DFT results

Crystal; Symmetry; Case; Theory; Remark; Result
IrCu; #123; -; DFT (PBE); -; "density of states within about 0.2 eV of the Fermi level 1.553 states/eV per atom; mean Fermi velocity 3.398 10⁵ m/s"
B2 NiAl; -; -; DFT (PBEsol); -; "density of states within about 0.2 eV of the Fermi level 0.414 states/eV per atom; mean Fermi velocity 7.347 10⁵ m/s"
B27 TiSi; -; ε = +1% along [010], all other strain components zero; r2SCAN meta-GGA; -; "density of states within about 0.2 eV of the Fermi level 0.275 states/eV per atom; energy relative to the unstrained cell 1.257 meV/atom; uniaxial stress, positive in tension 2.820 GPa"
RuNi3Ge3Si; #6; +2.4% biaxial strain parallel to (001); DFT (PBEsol); -; "density of states within about 0.2 eV of the Fermi level 0.337 states/eV per atom; energy relative to the unstrained cell 12.28 meV/atom; mean in-plane stress, positive in tension 6.108 GPa"
ordered CoGa0.5Al0.5; #123; -; DFT (PBE); -; "density of states within about 0.2 eV of the Fermi level 0.530 states/eV per atom; mean Fermi velocity 2.517 10⁵ m/s"
TaW6; #139; -0.75% biaxial strain parallel to (001); DFT (PBE); doubtful; density of states within about 0.2 eV of the Fermi level 0.349 states/eV per atom
InPt; #221; -; DFT (PBE); -; "density of states within about 0.2 eV of the Fermi level 0.366 states/eV per atom; mean Fermi velocity 9.958 10⁵ m/s"
MnMoSi2; #4; -; revPBE; -; "density of states within about 0.2 eV of the Fermi level 0.752 states/eV per atom; spin polarisation near the Fermi level -1.90 %; largest spin moment on one atom 1.852 μB"
SiTeI2; #12; -; r2SCAN meta-GGA; doubtful; density of states within about 0.2 eV of the Fermi level 0.269 states/eV per atom
AlB3N2Sb2; #156; -; rev-vdW-DF2; -; density of states within about 0.2 eV of the Fermi level 0.228 states/eV per atom
MoSi2-type CuZr2; -; -; RPBE; -; "density of states within about 0.2 eV of the Fermi level 0.618 states/eV per atom; mean Fermi velocity 3.915 10⁵ m/s"
Ru2Pt; #164; -; PW91; -; "density of states within about 0.2 eV of the Fermi level 1.058 states/eV per atom; mean Fermi velocity 5.136 10⁵ m/s"
alpha-ZrSi; -; using the ZrGe cell parameters; DFT (PBEsol); -; density of states within about 0.2 eV of the Fermi level 0.260 states/eV per atom
KScPb2O6; #38; under 4 GPa pressure; DFT (PBEsol); doubtful; density of states within about 0.2 eV of the Fermi level 0.041 states/eV per atom
Li2NiAlO4; #12; -1.5% biaxial strain parallel to (001); DFT (PBEsol); -; "density of states within about 0.2 eV of the Fermi level 0.288 states/eV per atom; spin polarisation near the Fermi level 99.93 %; largest spin moment on one atom 0.736 μB; energy relative to the unstrained cell 3.607 meV/atom; mean in-plane stress, positive in tension -4.087 GPa"
ordered Zn1.5Cd1.5Sb2; #111; under 6 GPa pressure; DFT (PBEsol); -; density of states within about 0.2 eV of the Fermi level 0.231 states/eV per atom
Pt4BC; #139; -; LDA (VWN); -; density of states within about 0.2 eV of the Fermi level 0.314 states/eV per atom
Ti2Mo2CN; I-4m2; -; r2SCAN meta-GGA; -; density of states within about 0.2 eV of the Fermi level 0.804 states/eV per atom
ordered Sn0.7Si0.3; #44; -; DFT (PBEsol); -; density of states within about 0.2 eV of the Fermi level 0.506 states/eV per atom
L12 NdPt3; -; -; r2SCAN meta-GGA; -; "density of states within about 0.2 eV of the Fermi level 2.049 states/eV per atom; mean Fermi velocity 1.289 10⁵ m/s; spin polarisation near the Fermi level 76.83 %; largest spin moment on one atom 2.728 μB"
Fe2CoPt2Cu3; #25; -; PW91; -; "density of states within about 0.2 eV of the Fermi level 0.700 states/eV per atom; spin polarisation near the Fermi level -60.01 %; largest spin moment on one atom 2.934 μB"
MnP-type NiSi; #62; under 5 GPa pressure; DFT (PBEsol); -; density of states within about 0.2 eV of the Fermi level 0.243 states/eV per atom
YHfRu2; P4/mmm; -; rVV10; -; "density of states within about 0.2 eV of the Fermi level 0.407 states/eV per atom; mean Fermi velocity 6.909 10⁵ m/s"
Ta; Fm-3m; -; DFT (PBEsol); -; "density of states within about 0.2 eV of the Fermi level 1.209 states/eV per atom; mean Fermi velocity 5.678 10⁵ m/s"
Bi-IV; -; -0.5% biaxial strain parallel to (001); DFT (PBE); -; "density of states within about 0.2 eV of the Fermi level 0.569 states/eV per atom; energy relative to the unstrained cell 0.492 meV/atom; mean in-plane stress, positive in tension -0.341 GPa"
FeNi2Ge; #123; -; DFT (PBE); not the ground state; "density of states within about 0.2 eV of the Fermi level 0.755 states/eV per atom; mean Fermi velocity 2.207 10⁵ m/s; spin polarisation near the Fermi level -51.34 %; largest spin moment on one atom 2.196 μB"
Ti2NbGe6; #21; -1% biaxial strain parallel to (010); TPSS; -; "density of states within about 0.2 eV of the Fermi level 0.333 states/eV per atom; energy relative to the unstrained cell 3.634 meV/atom; mean in-plane stress, positive in tension -3.542 GPa"
In2GaPAs2; #71; under 4 GPa pressure; DFT (PBEsol); -; density of states within about 0.2 eV of the Fermi level 0.503 states/eV per atom
La3Mn3Al2C2; #115; under 8 GPa pressure; DFT (PBEsol); -; "density of states within about 0.2 eV of the Fermi level 0.770 states/eV per atom; spin polarisation near the Fermi level 12.43 %; largest spin moment on one atom 2.491 μB"
LuGe2; #65; +2% biaxial strain parallel to (100); rev-vdW-DF2; doubtful: the cell isn't fully relaxed; "density of states within about 0.2 eV of the Fermi level 0.399 states/eV per atom; energy relative to the unstrained cell 4.567 meV/atom; mean in-plane stress, positive in tension 2.285 GPa"
Ba4BiSb; #107; -2% biaxial strain parallel to (001); r2SCAN meta-GGA; doubtful; density of states within about 0.2 eV of the Fermi level 0.450 states/eV per atom
Zr2Sn2SSe7; -; sheet; r2SCAN meta-GGA; -; density of states within about 0.2 eV of the Fermi level 0.129 states/eV per atom